{"formula": "fluorinated (001) surface of monoclinic HfO2 with a bridging F coverage of 7.6 nm⁻²", "case": "surface F atom (bonded to 2 Hf; 0.6 Å below the surface's top heavy atom; one of 4 alike)", "xc": "r2SCAN+rVV10", "remark": "one of several forms of this termination; the surface is metastable, as it has a lower form", "shortest F–Hf bond length [Å]": 2.12, "longest F–Hf bond length [Å]": 2.14}